DFT results

LAK ΔSCF on r2SCAN geometries gives a Zn atom (with a share of the trapped electrons; neighbours O at 1.94, 2.03 and 2.13 Å; nearest metal Zn at 2.48 Å; 6.02 Å from the defect) at interstitial H (charge -1; as a hydroxyl; nearest metals Zn at 2.3 Å, In at 2.4 Å, Zn at 2.4 Å, Zn at 2.5 Å and Zn at 2.8 Å) in amorphous InGaZnO4 (remark: not checked against measurements; a learned potential made the glass; it may ionize in a larger cell; metals trap two of the electrons, and in HSE06 such forms are almost never as stable as charge +1; includes a lasting rearrangement of the glass; without the cell's charged background, about 0.2 eV higher per unit of positive charge) a zinc 2p core-level binding energy minus its mean value in the film without defects of -0.95 eV.